Simulation summary

formula; system; method; remark; distance of the lanthanum atom from its nominal lattice position [Å]
cubic diamond (C); La_{C}, uncharged, spin magnetic moment 1 μB; r2SCAN; rough, as its electronic state depends on the k-points; 0.21